Calculated properties

unpassivated β-Ga₂O₃ (010) surface, etch step COF2(g) → COF (on 1 Ga and 1 O) + F (on 2 Ga), with the surface's Ga-O parted (COF2 breaking its C-F bond), simulation box with 1.37 nm² in-plane area
functional: r2SCAN+rVV10
remark: the surface is metastable, as it has a lower form
ΔZPE for reactant adsorption: 0.04 eV
ZPE correction to the reaction energy (separated reactants → product): 0.05 eV

hydrogen-terminated silicon (110) with one Si-H bond per top-layer atom, etch step (*Si)(*SiH)2Si• + FNO(g) → (*Si)(*SiH)2SiF + NO(g) (the dangling bond taking F from FNO), simulation box with 1.25 nm² in-plane area
functional: r2SCAN+rVV10
ΔZPE for reactant adsorption: 0.03 eV

bare Cu2O(111), reaction ZnEt2 → ZnEt* + Et* (dissociative adsorption), simulation box cross-sectional area: 1.24 nm2
functional: r2SCAN+rVV10
remark: includes a rearrangement of the surface; the reference surface relaxed to a lower form
zero-point correction to the adsorption energy of the unreacted molecule: -0.04 eV

amorphous Ta₂O₅ slab with an areal density of 4.7 OH per nm², etch step *Ta + *OH + HCl(g) → *Ta-Cl + H2O(g) (HCl turning OH into H2O), periodic surface cell, 1.27 nm² in area
functional: r2SCAN+rVV10
remark: one patch of a glass that a learned potential made; the surface is metastable, as it has a lower form
ΔZPE of adsorption before reaction: 0.05 eV
zero-point correction to ΔEr, non-interacting reactants to non-interacting products: 0.10 eV

hydroxylated rutile SnO₂(110) with 4.7 terminal OH and 4.7 μ-OH per nm², reaction O-Ga(NMe2)2* + H2O → O-Ga(NMe2)(OH)* + HNMe2 (co-reactant's ligand exchange; following O-H* + Ga(NMe2)3 → O-Ga(NMe2)2* + HNMe2; the grafted Ga is bonded to one O and one OH of the surface), slab model with a 1.29 nm² lateral cell
functional: r2SCAN+rVV10
remark: a structure isn't fully relaxed; charge probably enters the slab's conduction band, so it's sensitive to the k-mesh and method; other bonds change too; sensitive to the slab's thickness; the reference surface relaxed to a lower form; the starting surface has a lower form; the surface rearranged as it relaxed
zero-point correction to E_ads before reaction: 0.04 eV

α-cristobalite SiO₂(101) with 4.9 Q3 silanols (single Si-OH) per nm², reaction O-AlH2(NMe3)* + O3 → O-AlH(NMe3)(OOOH)* (oxidant's insertion; following O-H* + AlH3(NMe3) → O-AlH2(NMe3)* + H2; the grafted Al is bonded to one O of the surface), slab model with a 1.63 nm² lateral cell
functional: r2SCAN+rVV10
zero-point correction to E_ads before reaction: 0.03 eV
zero-point energy correction to the reaction energy from the separated reactants to the product: 0.20 eV

bare Pd(111), etch step HCl(g) → Cl (on 3 Pd) + H (on 3 Pd) (HCl breaking its H-Cl bond), 1.05 nm² cell
functional: r2SCAN+rVV10
remark: r2SCAN+rVV10's magnetism here may be an artefact
ΔZPE of adsorption before reaction: -0.05 eV
zero-point energy correction to the reaction energy, from separated reactants to product: 0.01 eV

Ge(100)(2×1) with two Cl atoms per dimer (one on each Ge), etch step (*Ge)2GeCl2 + H2O(g) → (*Ge)GeCl2(OH) + *GeH (H2O breaking the Ge-Ge back bond; once the site has reacted with 1 Cl2), simulation box with 1.28 nm² in-plane area
functional: r2SCAN+rVV10
remark: includes the strain of a crowded layer
ΔZPE for reactant adsorption: 0.07 eV
ZPE correction to the reaction energy (separated reactants → product): 0.01 eV

(100) surface of Si₀.₅Ge₀.₅ in the 2×1 reconstruction with one H at each end of every dimer, etch step (*Ge)2(*SiH)Ge• + Cl2(g) → (*Ge)2(*SiH)GeCl + Cl(g) (the dangling bond taking Cl from Cl2), simulation box with 1.22 nm² in-plane area
functional: r2SCAN+rVV10
remark: one random arrangement of the alloy; without the halogen atom's spin-orbit coupling
ΔZPE for reactant adsorption: 0.01 eV

clean monoclinic ZrO₂(001) surface, etch step *ZrCl + HCl(g) → *ZrCl-Cl + H (on 1 O), where Cl is shared with Zr (HCl splitting its H-Cl bond; once the site has reacted with 1 HCl), simulation box with 1.07 nm² in-plane area
functional: r2SCAN+rVV10
remark: the surface is metastable, as it has a lower form
ΔZPE for reactant adsorption: 0.05 eV
ZPE correction to the reaction energy (separated reactants → product): 0.14 eV

clean AlN(11-20), reaction Mg(C5H5)2(g) → MgC5H5* + C5H5* (dissociative adsorption; MgC5H5 goes to the N atom and C5H5 to the Al atom) at two top atoms that face each other across a trough (bare Al and bare N), 1.07 nm² cell
functional: r2SCAN+rVV10
remark: crowded by its periodic images
zero-point correction to E_ads before reaction: 0.01 eV

clean NiO(100), ligand transfer O* + Hacac → O-H* + acac*, which hands acac to a top Ni atom (originally bonded to 5 O), periodic surface cell, 1.38 nm² in area
functional: r2SCAN+rVV10
ΔZPE of adsorption before reaction: 0 eV
zero-point energy correction to the reaction energy, from separated reactants to product: -0.02 eV

clean MgO(100) surface, etch step CCl4(g) → CCl3 (on 2 Mg) + Cl (on 2 Mg), where the CCl3 is held only through its Cl, with no bond from its C to the surface (CCl4 breaking its C-Cl bond), simulation box with 1.41 nm² in-plane area
functional: r2SCAN+rVV10
ΔZPE for reactant adsorption: 0.02 eV

otherwise unpassivated InAs(110) surface, reaction AsH2C(CH3)3(g) + Cl* → AsHC(CH3)3* + HCl(g) (exchange with a surface group; the molecule's H atom bonds to the surface group's Cl atom, and the rest of the molecule stays on the surface) at a surface In atom, H bonded to a neighbouring As, A = 1.57 nm² per cell
functional: r2SCAN+rVV10
zero-point correction to E_ads before reaction: 0.01 eV
change in the reaction energy on including ZPE, for separated reactants going to separated products: -0.06 eV